DFT results

Within r²SCAN+rVV10, HfTiGa2 (space group P4/mmm) is found to have an E_f of -0.50 eV/atom.